First-principles data

ωB97M-V//PBE0-D3(BJ) run on the gas-phase reaction ZnCl(NH2) → Zn(NH2) + Cl finished: bond dissociation enthalpy at 298 K = 451.0 kJ/mol, Gibbs free energy of reaction at 298 K and 1 bar = 413 kJ/mol, Gibbs free energy of reaction at 500 K and 1 bar = 386 kJ/mol, Gibbs free energy of reaction at 700 K and 1 bar = 360 kJ/mol
HISS run on H_i in low-density a-InGaZnO4 (ρ = 5.53 g/cm³), sample #6, 168 atoms (remark: a learned potential made the glass; the activation energy is too high, to judge by measurements) finished: percolation threshold energy for long-range hopping above the most stable site, charge state +1 = 1.49 eV
HSE06 + Boltzmann transport with a constant mean free path run on ThCr2Si2-type SrCo2Si2, r2SCAN-optimized geometry (remark: the same calculation in r2SCAN missed its lab check; the mean Hall coefficient's sign depends on the scattering that is assumed) finished: low-field Hall coefficient R0 for H ∥ a at T = 295 K = 3.98 ×10⁻¹⁰ m³/C, normal Hall coefficient at 295 K in a weak magnetic field parallel to c (negative for n-type conduction) = -4.62 ×10⁻¹⁰ m³/C, ordinary Hall coefficient R0 in the weak-field limit at 295 K, averaged over directions (negative for electron-like carriers) = 1.11 ×10⁻¹⁰ m³/C
a collision-limit estimate on r2SCAN-D4//PBE0-D3(BJ) run on gas-phase reaction ZnMeBr → ZnBr + Me (remark: not checked against measurements) finished: maximum possible log10 k∞ at 200 °C, k∞ in s⁻¹ = -14.0, maximum possible log10 k∞ at 300 °C, k∞ in s⁻¹ = -8.5, maximum possible log10 k∞ at 400 °C, k∞ in s⁻¹ = -4.5
r2SCAN+rVV10//rev-vdW-DF2 run on SiClN(CH3)2 adsorbed on the Co/Si-terminated CoSi(100) surface (remark: the same calculation in rev-vdW-DF2 missed its lab check; the slab's lower magnetic state isn't used) finished: formation energy relative to CH4(g), NH3(g), SiH4(g), HCl(g) and H2(g) = -0.93 eV
r2SCAN+rVV10 run on hydroxylated monoclinic ZrO2(-111), with 4.5 bridging OH per nm², O atom (in C4H10O3P; bonded to H and P, and to Zr of the surface; donating an H bond to O) of reacted BuPO3H2 (split into C4H10O3P (on Zr) and H (on O)), coverage 0.75 per nm² (remark: other products may be lower) finished: bond distance R(O–H) = 1.00 Å, bond distance R(O–P) = 1.63 Å, O–Zr(surf) bond length = 2.52 Å, H-to-acceptor separation in the H bond donated to oxygen = 1.73 Å, height above the topmost non-hydrogen atom of the adsorbate-free surface = 0.6 Å
r2SCAN ΔSCF on r2SCAN+rVV10 geometries run on bare Ru(0001), C atom (in C6H5CoO; bonded to H, 2 C and Co; one of 5 alike) of reacted CoCp(CO)2 (split into C6H5CoO (on Ru) and CO (on Ru)), coverage 0.99 per nm² (remark: its lab check passed, but had no case like this; other products may be lower) finished: C 1s XPS peak position on a Fermi-referenced binding-energy scale calibrated with one measured line = 284.23 eV
DD-r2SCAN run on zinc-blende ZnS in F-43m, Sn on Zn's site, net spin 0 μB at charge +2 and 1 μB at charge +1 (remark: such barriers missed their lab check, and real ones can be far lower) finished: Marcus-theory energy barrier to electron capture, initial charge +2 = 0.56 eV, classical h⁺ capture barrier (CCD curve crossing, q_initial = +1) = 0.55 eV, ΔEb for h⁺ capture (Marcus), initial charge state +1 = 0.40 eV